When the reaction N-H* + Hf(NMe2)4 → N-Hf(NMe2)3* + HNMe2 (Hf(NMe2)4 = tetrakis(dimethylamido)hafnium) at a full inhibitor layer of 1,2-ethanedithiol (bound by ethanedithiol + NH2* → C2H5S2* + NH3; 3.4 per nm²) on amorphous Si3N4 with 4.3 NH2 and 4.3 NH per nm² (1.16 nm² cell, gas at 10 Pa) is calculated with transition-state theory on r²SCAN+rVV10 (remark: not checked against measurements; an unconfirmed saddle; its edge-sharing tetrahedra may be unusually reactive; one patch of a glass that a learned potential made; the reference layer relaxed to a lower form; the slab has a lower form; with estimated vibrations), the log10 A (s⁻¹), reaction from the adsorbed state, 250 °C is 9.4 and the log10 of the forward rate constant from the adsorbed state (s⁻¹) at 250 °C is -11.0. When the reaction SiH3(NSi2H6) → SiH3* + NSi2H6* at a full inhibitor layer of butanethiol (bound by BuSH → C4H9S* + ½ H2; 6.1 per nm²), less one molecule per cell, on clean (110) surface of tungsten (supercell area 1.48 nm², p_gas = 10 Pa) is calculated with transition-state theory on r²SCAN+rVV10 (remark: not checked against measurements; from a constrained structure, not a true saddle; other bonds change too; the inhibitors move aside, over an unknown barrier; the reference layer relaxed to a lower form; the top may be a constrained point on the way into the layer; with estimated vibrations), the log10 A (s⁻¹), reaction from the adsorbed state, 250 °C is 12.1 and the log10 of the forward rate constant from the adsorbed state (s⁻¹) at 250 °C is 4.3.